Calculated properties

We ran DFT-HSE06 on Co on the Hf site (Co(Hf)) in HfZrO4 (space group P-1, No. 2) (ordered alloy) and found that its minimum Co–O interatomic distance in charge state -2 is 2.05 Å and its displacement of Co from the lattice site in charge state -2 is 0.09 Å.
When an ordered alloy with Ge on 1 of 8 In sites in InP (space group F-43m, No. 216) (neutral In7GeP8 supercell, space group F-43m, uniaxial tension along [111], all other stress components relaxed) is calculated with DFT-r2SCAN, the lateral strain normal to both the tensile axis and [1-10] at 1% elongation is -0.3 %, the lateral strain normal to both the tensile axis and [1-10] at 2.5% elongation is -0.7 %, the lateral strain normal to both the tensile axis and [1-10] at 5% elongation is -1.3 %, the lateral strain normal to both the tensile axis and [1-10] at 7.5% elongation is -1.8 %, the lateral strain normal to both the tensile axis and [1-10] at 10% elongation is -2.2 % and the lateral strain normal to both the tensile axis and [1-10] at 12.5% elongation is -2.6 %.
When Cd on Zr's site in monoclinic ZrO2 (space group P21/c) (net spin 1 μB at charge -1 and 0 μB at charge -2) is calculated with DFT-HSE06 (remark: one charge is never the lowest (negative U)), the (-/2-) thermodynamic transition level above the valence band edge is 1.07 eV and the (-/2-) thermodynamic transition level below the conduction band edge is 4.22 eV.
When an additional nickel atom in the amorphous Ga2O3 matrix (total charge +2, sample mean over the set of cells) is calculated with DFT-r2SCAN (remark: a learned potential made the glass), the Bader net charge q_B of Ni at the initial site of the migration path is 1.25 e, the M_tot (initial state of migration) is 2 μB, the shortest interatomic distance to Ni in the initial state of migration is 1.91 Å and the elastic strain energy of the glass network at the start of migration is 2.79 eV.
We ran r2SCAN+rVV10 on a Si atom (bonded to 2 N and 2 C) of intact adsorbed SiMe2(NMe2)2 on amorphous Al2O3 with 7.2 F atoms/nm² (surface concentration Γ = 0.90 nm⁻²) (remark: one small patch, and a learned potential made the glass; the surface is metastable, as it has a lower form) and found that its shortest Si–N bond length is 1.79 Å, its Si-N bond length (max) is 1.82 Å, its shortest Si–C bond length is 1.85 Å, its Si-C bond length (max) is 1.87 Å and its vertical offset Δz from the highest non-H atom of the pre-adsorption surface is 1.4 Å.
We ran r2SCAN+rVV10//rev-vdW-DF2 on the reaction Ir(EtCp)(chd)* → Ir(cyclo[C(CHCH3)CHCHCHCH])(chd)* + H* on Ir(211) precovered with 7.7 NH per nm² (1.82 nm² cell, chd: 1,3-cyclohexadiene) (remark: the same calculation in rev-vdW-DF2 missed its lab check on clean surfaces' barriers; an adsorbate's ring lies on the surface, and has nearly left its metal) and found that its intrinsic activation energy of the surface step, from the adsorbed reactant is 1.02 eV.
When the (597) face of NiSi2 (structure: fluorite (C1), reconstruction: none, vicinal to: (111), terrace termination: full Si-Ni-Si layer, edge termination: second lowest in PBEsol energy at mid-range μ, least coordinated atom: Si (CN 5), Si surplus over bulk and terraces: 1 per period) is calculated with DFT-PBEsol (remark: not checked against measurements), the surface energy (chemical potentials midway between the pure elements' limits) is 1.40 J m-2.
When P_Al substitutional defect at the coincidence-site interface of RuAl(110) and Ta-terminated WC-structured TaN(0001) (solute coverage 1 atom per 1.51 nm², 6:10 coincidence cell, 24.7° rotation, TaN strained 1.6% and -0.5%) is calculated with DFT-r2SCAN (remark: not checked against measurements; an idealized interface, with no sites tried inside the TaN; the host has moments that may be an artifact; may not be fully relaxed; the conductor would break within itself first), the E_seg,FS (substitutional site in bulk RuAl, solute on the RuAl fracture surface, negative if favourable) is -0.71 eV.
We ran LAK on r2SCAN geometries on an H atom (of a hydroxyl; nearest O at 1.010 and 1.61 Å; its O has Zn at 2.03 Å (which has 3 O), Zn at 2.10 Å (3 O), Zn at 2.10 Å (4 O)) at interstitial H (charge -1; as a hydroxyl; nearest metals Zn at 2.5 Å, Ga at 2.7 Å, Zn at 2.7 Å, In at 2.9 Å and In at 2.9 Å) in amorphous mixed oxide of indium, gallium and zinc in the atomic proportions 2:1:3 (remark: such values missed their lab check, which had only other elements; a learned potential made the glass; it may ionize in a larger cell; metals trap two of the electrons, and in HSE06 such forms are almost never as stable as charge +1; includes a lasting rearrangement of the glass) and found that its ²H NMR quadrupolar coupling parameter C_Q is 0.171 MHz and its EFG asymmetry parameter η is 0.03.
When P trapped at a vacancy of Al in CoAl (space group Pm-3m, No. 221) (P adjacent to 8 Co and 6 Al, including the cost of creating the vacancy, PH3 as P source with H2 as by-product, elemental reservoir for the removed Al) is calculated with DFT-r2SCAN (remark: not checked against measurements; run without spin, though r2SCAN would give the crystal moments), the solution energy without ZPE correction is 1.12 eV and the E_sol (with ZPE) is 0.93 eV.
When the reaction CH3CH(CH3)OH* → CH3C(CH3)OH* + H* on Mo(110) precovered with 1.1 PhMe per nm² (1.75 nm² cell) is calculated with harmonic transition-state theory on r2SCAN+rVV10//rev-vdW-DF2 (remark: the same calculation in rev-vdW-DF2 missed its lab check on clean surfaces' barriers; may be too fast, as any rise to the separated fragments isn't counted), the log10(k_f/s⁻¹) at 200 °C is 4.6, the log10(k_f/s⁻¹) at 300 °C is 6.0 and the log10(k_f/s⁻¹) at 400 °C is 6.9.
We ran PBEsol on HSE06 geometries on the C–Zr complex (C(O)–Zr(Hf)) in HfO2 (space group Pca21, No. 29) (-1 charge state, spin-1/2, at the O site with 4 Hf neighbors at an average distance of 2.18 Å, near-C1 symmetry) (remark: this charge is never the stable one; the electron may be partly the host's own) and found that its integrated spin density summed over all C sites is 0.61 electrons, its integrated spin density summed over all Hf sites is 0.07 electrons, its integrated spin density summed over all O sites is 0.25 electrons and its integrated spin density summed over all Zr sites is 0.07 electrons.
We ran transition-state theory on rev-vdW-DF2//r2SCAN+rVV10 on the reaction O-BMe2* + O3 → O-BMe(OOOMe)* (oxidant's insertion; following O-H* + BMe3 → O-BMe2* + CH4; the grafted B is bonded to one O of the surface) on α-cristobalite SiO2(101) with 4.9 single silanols per nm² (1.63 nm² cell) (remark: not checked against measurements; a barrierless path may exist; a lower path may exist; one determinant describes ozone poorly; other bonds change too) and found that its log10 of the gas-surface reaction rate in s⁻¹ per free site at a reactant gas pressure of 1 Torr and 100 °C is 2.2, its log10 of the gas-surface reaction rate in s⁻¹ per free site at a reactant gas pressure of 1 Torr and 200 °C is 2.1, its log10 of the gas-surface reaction rate in s⁻¹ per free site at a reactant gas pressure of 1 Torr and 300 °C is 2.1, its log10 of the gas-surface reaction rate in s⁻¹ per free site at a reactant gas pressure of 1 Torr and 400 °C is 2.1, its base-10 logarithm of the rate constant (s⁻¹) at 100 °C, with the adsorbed state as the initial state is 9.2 and its base-10 logarithm of the rate constant (s⁻¹) at 200 °C, with the adsorbed state as the initial state is 9.6.
When Bi on Mo's site in Mo3Si (space group Pm-3n) is calculated with PBEsol on r2SCAN geometries (remark: not checked against measurements), the heat of solution of bismuth (references: bulk Bi and bulk Mo) is 4.97 eV.
When the gas-phase insertion pathway from SiBr4 + SiHCl to SiHBrClSiBr3 is calculated with PBE0-D3(BJ)//ωB97X-D3(BJ), the heat of reaction ΔH at 298 K is -220.6 kJ mol⁻¹.
When substitutional N on an O site near the amorphous Al2O3/amorphous InGa3Zn2O8 interface (within non-crystalline InGa3Zn2O8, 2.5 Å from interface no. 1) is calculated with HISS (remark: one site in one model; includes a wider rearrangement of the stack; an unsure charge correction; the same calculation in HSE06 missed its lab check), the +5/-1 CTL referenced to the VBM of amorphous InGa3Zn2O8 is 2.72 eV.